HSE03 gives pyrite-type lead(IV) oxide in Pa-3 a calculated occupied-unoccupied gap of 0.000 eV.

r2SCAN+D3(BJ) predicts that Ir substituting for Si in InSiTe3 in P-31m (1 in 6) has a calculated occupied-unoccupied gap of 0.000 eV.

DFT (PBEsol) gives tetragonal Sr2La4Sn3O2 in I4/mmm a calculated occupied-unoccupied gap of 0.000 eV.

HSE06 hybrid DFT predicts that Sn replacing Te in tetragonal Ga2S2Te in I41md (substituted fraction x = 1/6) has a calculated occupied-unoccupied gap of 1.198 eV.

r2SCAN meta-GGA gives a neutral B interstitial defect in rhombohedral Co8Ge3Si5 in R3 (64-atom supercell) a calculated occupied-unoccupied gap of 0.000 eV.

r2SCAN+D3(BJ) gives a neutral Ir antisite on the Ru site in cubic MgTaRuIr in F-43m (32-atom supercell) a calculated occupied-unoccupied gap of 0.000 eV.

HSE06 hybrid DFT predicts that triclinic In6NP2As3 in P1 has a calculated occupied-unoccupied gap of 0.075 eV.

r2SCAN+rVV10 predicts that Sr replacing K (site 1 of 2) in hexagonal dipotassium ditelluride in P-62m (substituted fraction x = 1/18) has a calculated occupied-unoccupied gap of 0.000 eV.

B3LYP gives a neutral H vacancy in H6Cu3ZnO6Cl2 in P-3m1 (36-atom cell) a calculated occupied-unoccupied gap of 1.506 eV, a net spin magnetic moment per cell of 5 μ_B and a maximum local spin moment of 0.744 μ_B.

HSE06 hybrid DFT gives a neutral Ca interstitial in CaSb in P-62m (36-atom cell) a calculated occupied-unoccupied gap of 0.000 eV.

HSE06+D3(BJ) predicts that Si replacing P in monoclinic diphosphorus pentasulfide in C2/c (substituted fraction x = 1/8) has a calculated occupied-unoccupied gap of 1.274 eV, a net spin magnetic moment per cell of 0.992 μ_B and a maximum local spin moment of 0.365 μ_B.

DD-RSH-CAM predicts that Fe replacing Mn in tetragonal MnBi2S4 in I41/amd (substituted fraction x = 1/4) has a calculated occupied-unoccupied gap of 1.362 eV, a net spin magnetic moment per cell of 1 μ_B and a maximum local spin moment of 4.460 μ_B.

rev-vdW-DF2 predicts that W replacing Ag in wurtz-stannite Ag2CdGeS4 (substituted fraction x = 1/8) has a calculated occupied-unoccupied gap of 0.000 eV.

HSE06 hybrid DFT gives Si substituting for O (6-fold site) in Ba3SrNb2O9 in P-3m1 (1 in 18) a calculated occupied-unoccupied gap of 0.000 eV.

HSE06 hybrid DFT gives rhombohedral CuInSi2O6 in R3 a calculated occupied-unoccupied gap of 2.112 eV.

r2SCAN+D3(BJ)-ATM+SOC predicts that In substituting for Hg in HgN2 in C2/m (1 in 12) has a calculated occupied-unoccupied gap of 0.000 eV.